Calculated properties

DFT-LDA predicts that CoAg intermetallic [No. 166] (P = 4 GPa) has a net magnetic moment μ of 0.81 μB per atom.
DFT (PBEsol) gives Mo5W4Al intermetallic [No. 123] an average volume per atom of 15.4 Å3/atom.
PBEsol+DMFT predicts that In4MnPd5 intermetallic [No. 123] (remark: not the ground state) has a largest long-lived d-shell local moment in the paramagnetic state of 3.932 μB and a maximum short-time (τ = 0) d-shell moment of 4.005 μB.
r2SCAN meta-GGA gives PbB2O4 [Cccm] a formation energy per atom of -2.17 eV atom⁻¹. Experiment gives PbB2O4 (phase not stated) a formation enthalpy of -1550 kJ/mol.
DFT-LDA predicts that MgZn3STe3 [No. 160] has a formation energy per atom of -0.44 eV atom⁻¹.
r²SCAN+SOC predicts that Ti3Mo5 intermetallic [No. 123] has an average volume per atom of 15.7 Å3/atom.
PBEsol+DMFT predicts that fcc Co (-2% strain applied along the [001] axis) has a largest long-lived d-shell local moment in the paramagnetic state of 0.652 μB, a maximum short-time (τ = 0) d-shell moment of 1.588 μB and a QP mass enhancement of 2.076.
PET-OMat-S (machine-learned potential) predicts that FeSn4 intermetallic [No. 124] (remark: doubtful: it relaxed to a cell whose proportions differ from the given one's by over 8%) has an elastic modulus C44 of 30.28 GPa, a Poisson's ratio (Voigt–Reuss–Hill average) of 0.335, a longitudinal sound velocity v_l (polycrystalline) of 3.296 km/s, a transverse sound velocity v_t of the polycrystalline aggregate of 1.641 km/s and a Debye temperature (elastic) of 190.8 K.